{"compound": "BiIn2FeO6", "space_group": "R3", "method": "GGA-PBEsol", "remark": "not the ground state; doubtful", "hole mass (harmonic mean over directions) [m_e]": 2.165}
{"compound": "RbGaHf2O6", "space_group": "P4/mmm", "system": "+3% biaxial strain in the (110) plane", "method": "r²SCAN", "remark": "doubtful", "hole mass (harmonic mean over directions) [m_e]": 1.929}
{"compound": "C10H8Cl2CuI2N2", "space_group": "P-1", "system": "+0.5% uniaxial strain along [100]", "method": "HSEsol", "remark": "doubtful", "hole mass (harmonic mean over directions) [m_e]": 1.525}
{"compound": "Y2TaNbO8", "space_group": "P2", "method": "SCAN", "hole mass (harmonic mean over directions) [m_e]": 1.816}